Calculations on Rb3Au3Sb2 (space group R-3m) with hybrid DFT (HSE06) yield a calculated Eg (direct) of 1.70 eV. With DFT (r2SCAN), we obtain for the (112) surface of Fe2TcGa (space group I4/mmm) a workfunction of 4.7 eV. With DFT (r2SCAN), we obtain for Ba₃Al₃N₅ (space group P1̄) a shear modulus μ of 47 GPa and an E-modulus of 121 GPa. Calculations on rhombohedral aluminum carbide with hybrid DFT (HSE06) yield a calculated E_gap of 2.2 eV. Measurements on it find a band gap of 3.0 eV (approximate value). With DFT (r2SCAN), we obtain for SrCoSbO₅ (space group P2₁/c) a magnetic moment per atom of 0.0 μB per atom. Calculations on Zr₂S₃ (space group P2₁/m) (nonmagnetic calculation) with DFT (r2SCAN) yield a bulk elastic modulus of 80 GPa. Calculations on Ti₆IrGa (space group Pm3̄) with DFT (r2SCAN) yield a max. atomic moment of 0.45 Bohr magnetons, a spontaneous magnetization of 0.34 T, a Fermi-level spin polarization magnitude of 13 % and a magnetic energy difference ΔE = E_other − EFM (lowest-energy other order) of 7 meV per magnetic atom. With DFT (r2SCAN), we obtain for ordered SnTe₀.₅Se₀.₅ (space group R3̄m) a magnetic moment per atom of 0.0 μB per atom.